With HSE06 on r2SCAN geometries, we obtain for an O atom (bonded to 2 In and 2 Zn at 2.04 to 2.15 Å) in non-crystalline In–Ga–Zn oxide with [In]:[Ga]:[Zn] = 2:2:1 (defect-free, quenched sample 5) (remark: such values missed their lab check; a learned potential made the glass) a ¹⁷O quadrupolar coupling constant C_Q of 4.21 MHz.